First-principles data

With ωB97M-V//ωB97X-D3(BJ), we obtain for the SiFClBr + Cl⁺ dissociation channel of isolated SiFCl₂Br⁺ (remark: not checked against measurements) a dissociation energy at 0 K of 6.79 eV.